Calculated properties

According to Meep, on r2SCAN+rVV10, Magnéli phase V<sub>6</sub>O<sub>11</sub> (gap: HSE06, wavelength: 193, period: 100, width: 30, height: 250) has a wire-grid transmittance at 193 nm of 12 %.
According to Meep, on r2SCAN+U with the gap of HSE06, Ti<sub>2</sub>VO<sub>5</sub> in C2/c (gap: HSE06, wavelength: 193, period: 100, width: 30, height: 300) has a wire-grid transmittance at 193 nm of 8 %.